Computed values

PBE predicts that ω-Ta (P6/mmm) has a lowest Γ-point phonon frequency excluding acoustic modes (imaginary reported as negative) of -106.1 cm^-1. PBE+D4 gives hexagonal zinc silicon nitride (ZnSiN₂) (P-6m2) an atomic volume of 11 Å^3/atom. PBE+D3(BJ) gives NaGaSeTe (R3m) an atomic volume of 27 Å^3/atom. HSEsol gives trigonal Hf₂S₃Se (P3m1) a calculated minimum vertical band gap of 2.164 eV. PET-OMAD-S (machine-learned potential) gives trigonal CdZnSeTe (P3m1) (uniaxial [11-20] strain of +1.6%) a lowest Γ-point phonon frequency excluding acoustic modes (imaginary reported as negative) of 35.76 cm^-1. r2SCAN predicts that delta′-niobium mononitride ((0001) plane strained biaxially by +3%, remaining dimensions unchanged) (remark: without LO-TO splitting) has a highest phonon wavenumber at q = 0 (without LO–TO splitting) of 615 cm^-1. PBEsol gives V3Mn3Sn2 (P-6m2) (+1.6% biaxial strain in the (0001) plane, other dimensions held) a D(E) averaged from about 0.2 eV below to about 0.2 eV above E_F of 0.914 states/eV per atom, a spin polarization near the Fermi level of 14.73 %, a largest local spin magnetic moment μ_spin of 1.468 μB, a strain energy of 6.896 meV per atom and an average of the two in-plane principal stresses (tension taken as positive) of 4.765 GPa. PBEsol gives rhombohedral B₂NAs (R3m) a calculated bandgap energy of 0.0 eV. PBEsol predicts that a two-dimensional (2D) nanosheet of tungsten telluride (WTe₂) (biaxial in-plane strain ε = +3%) has a lowest Γ-point phonon frequency excluding acoustic modes (imaginary reported as negative) of 120.6 cm^-1. PBEsol gives rhombohedral BaHfN₂ (barium hafnium nitride) (R3m) an atomic volume of 19 Å^3/atom. PBE0@PBE predicts that a two-dimensional (2D) nanosheet of Bi₂Te₂Se (biaxial in-plane strain ε = +1.6%) has a calculated minimum vertical band gap of 2.182 eV. PBE predicts that tetragonal KLiTe (potassium lithium telluride) (P4/nmm) (under biaxial strain of +1% in the (001) plane) has a lattice strain Δd/d_0 of the (001) planes of -0.887 %.